r2SCAN on HSE06 geometries predicts that the Cl–Mg complex (Cl_C–Mg_Si) in 4H-silicon carbide [P6₃mc] (4H polytype, charge 0, spin 1/2, on the hexagonal site of C and the quasi-cubic site of Si, about C1 symmetry, nucleus: C with 4 Si at 1.83 to 1.90 Å, 1.83 Å from the atom with the most spin, the higher in isotropic coupling's size of 2 such) (remark: in a test radical the isotropic part was over 25% off the all-electron value) has a ¹³C isotropic hyperfine parameter a_iso of 31.6 MHz and a ¹³C anisotropic hyperfine parameter b (A∥ = a + 2b) of 2.26 MHz.
DD-PBE0 on HSE06 geometries gives the B–S complex (B_C–S_C) in cubic diamond (carbon) (charge 0, spin 1/2, about Cs symmetry, nucleus: C with 3 C at 1.50 to 1.55 Å and 1 S at 1.70 Å, 1.7 Å from the atom with the most spin, mean of 2 alike) a ¹³C isotropic hyperfine parameter a_iso of 106 MHz, a ¹³C anisotropic hyperfine parameter b (A∥ = a + 2b) of 10.0 MHz and a local spin population from Voronoi analysis of 0.103 electrons.